crystal	space group	system	method	average Fermi velocity [×10⁵ m/s]
BaZn$_5$	Cmcm	r²SCAN geometry, cell setting with c < b < a	r2SCAN	6.07